DFT results

r2SCAN+rVV10 gives In₄Ge₂TeS [I4̄] a mixing energy relative to In₂GeTe and In₂GeS in the I4̄2d structure of 16.55 meV per atom.